compound & case & method & length of the shortest bond between Bi and a carboxyl O of the ligand [Å] & maximum Bi–O(carboxyl) bond distance [Å] & shortest Bi–OH2 bond length [Å] & Bi–H2O bond length (max) [Å] \\
\hline
[Bi(C2HO4)(H2O)6]2+ (solvent: water) & dodecahedral, singlet, ligand bound by 2 carboxyl O, protonated at carboxyl O; ligand, in any protonation state: oxalate & B3LYP-D4/C-PCM with no outer waters & 2.382 & 2.570 & 2.494 & 2.568 \\